DFT results

Crystal & Case & Functional & Remark & Result \\
\hline
otherwise H-covered Si(001)-2×1 & band of the twist of SiH2 bonded to Cl and Ge (one mode per cell) at the reacting site after the step SiH2Cl2(g) → SiH2Cl* + Cl* (at neighbouring atoms of two dimers in one row (bare Ge and bare Ge)), 2.4 nm² cell & r²SCAN+rVV10 & not checked against measurements; this method's intensities are noisy on Si and Ge, and weak ones by twofold or more; the product may have lower forms & infrared intensity per cell for polarization perpendicular to the surface 3.3 km/mol \\
a-SiO₂ surface at a coverage of 4.1 OH/nm² & band of the Si-O stretch of OH bonded to Si (mixed with the motion of the slab's own bonds; bend of OH bonded to Si; the higher in wavenumber of 2 such; one mode per cell) at the reacting site after the step O-H* + O-SiH3* → (O)2SiH2* + H2 (earlier: SiH3(NiPr2) binds at O-H and loses NiPr2 as HNiPr2), 1.5 nm² cell & PBEsol & not checked against measurements; one small patch, and a learned potential made the glass; the product may have lower forms; rough, from few k-points & IR band intensity per simulation cell (sum over both field directions parallel to the surface) 100 km/mol \\
β-phase Si₃N₄ (0001) surface with areal densities of 6.0 NH₂/nm² and 6.0 NH/nm² & band of the antisymmetric Si-N stretch of N bonded to Hf and two Si (one mode per cell) at the reacting site before the step N-HfCl3* + NH3 → N-HfCl2(NH2)* + HCl (earlier: HfCl4 binds at N-H and loses Cl as HCl), 1.5 nm² cell & PBEsol & not checked against measurements & infrared intensity per cell for polarization perpendicular to the surface 54 km/mol \\